Compound; Symmetry; Case; Method; Density of states N(E) averaged over approximately EF ± 0.2 eV [states/eV per atom]
Pd7In; I4/mmm; -; vdW-DF-cx; 1.265
MgPtIn; -; thin film exposing the (100) face, with a thickness of about 14 Å; r²SCAN; 0.253